CeAuSb (P63/mmc) was studied in r2SCAN+rVV10, where its ρ equals 9.84 g cm⁻³, its signed distance to the hull of all other phases (positive above) equals 104 meV atom⁻¹, its cohesive energy (E_coh) equals 4.56 eV/atom and its density of states at the Fermi level equals 0.82 per eV per atom.
Within r2SCAN solubility by mass action in a pair-diffusion simulation, 20 nm P-doped Si (4×10²⁰ cm⁻³) on B-doped Si (1×10¹⁸ cm⁻³) after annealing at 1155 °C for 0.0015 s is found to have an electrically active surface concentration of 24.7 10¹⁹ cm⁻³.
orthorhombic PtGd (Pnma, orthorhombic) was studied in DFT-r2SCAN, where its ρ equals 12.94 g cm⁻³, its cohesive energy (E_coh) equals 6.13 eV/atom and its density of states at the Fermi level equals 0.53 per eV per atom.
Within HSE (33% exact exchange) defect energies in mass action, SnS, doped with 10^19 cm⁻³ Li, grown at 400 °C with anion share 1 and 10^−2.5 bar of hydrogen, annealed at 275 °C (remark: hydrogen from H2 or its compound with the anion, whichever gives it the lower chemical potential; in holes, at the solubility limit) is found to have a log10 of the maximum achievable doping in cm⁻³ of 19.68.
Within DFT-r2SCAN, tetragonal Al4Ga4Cr4Er (I4/mmm, tetragonal) (remark: 4f moments left out) is found to have a magnetization M of 0.00 Bohr magnetons per atom.
trigonal LuNa3I6 (P-31c, trigonal) was studied in r2SCAN+rVV10, where its ρ equals 4.44 g cm⁻³, its signed distance to the hull of all other phases (positive above) equals 19 meV atom⁻¹ and its cohesive energy (E_coh) equals 3.15 eV/atom.
Al6Sr4O12Te sodalite was studied in DFT-r2SCAN, where its E_form equals -3.23 eV/atom.
A (10-11) slab of hexagonal Pt2B (P6_3/mmc, hexagonal) was studied in r2SCAN+rVV10, where its electron work function equals 5.31 eV.
Within DFT-r2SCAN, orthorhombic Sn3In4Rh8Mg3 (Cmmm, orthorhombic) is found to have a magnetization M of 0.00 Bohr magnetons per atom.
Within DFT-r2SCAN, an interstitial H atom (H_i) in tetragonal PbPd2Dy5 (I4/mcm, tetragonal) (remark: 4f moments left out) is found to have a binding energy of a single interstitial H atom of 1.23 eV, a relaxation volume Ω_rel of an interstitial hydrogen atom of 0.6 Å3 and a change in the cell's net magnetic moment due to a single hydrogen interstitial of 0.00 μB.
Zr on nitride planes Al·Al·Al·Al·Al·Ga·Ga·Ga·Ga·Ga on GaN at +0.5% strain, In in channel plane 4 was studied in our DFT code (LDA) (remark: planes in order from the GaN), where its ns equals 16.6 10¹²/cm², its avg. barrier height equals 1.28 eV, its minimum nitride-plane buckling equals 0.54 Å, its depth of the electron gas equals 7.47 Å and its intersubband spacing equals 0.963 eV.
L1_2 Al3Ti at Ti richness 0.65 was studied in Quantum ESPRESSO (PBE, unrelaxed), where its {100} facet fraction equals 22.5 % and its mean work function equals 4.28 eV.
A (213) slab of tetragonal CuSr2LiO4 (I4/mmm, tetragonal) was studied in DFT-r2SCAN (remark: may be polar), where its surface energy per unit area equals 0.99 J m-2.
Within VASP (PBEsol with hybrid band edges), BP:Be (N_Be = 10^20.35 cm⁻³, T_growth = 1100 °C, anion share = 0.5) is found to have a log₁₀ of the hole density in cm⁻³ of 20.00, an EA − EV of 0.0792 eV, a log10 of the solid solubility limit in atoms/cm³ of 18.90 and a supersaturation of the dopant of 0.663 eV.
Within DFT-r2SCAN, hexagonal IrMg3 (P6_3cm, hexagonal) is found to have a ρ of 6.02 g cm⁻³, a signed distance to the hull of all other phases (positive above) of -30 meV atom⁻¹, a cohesive energy (E_coh) of 3.41 eV/atom and a density of states at the Fermi level of 0.34 per eV per atom.
trigonal Lu9Na5K4O18 (P-3m1, trigonal) was studied in DFT-r2SCAN, where its E_form equals -3.03 eV/atom.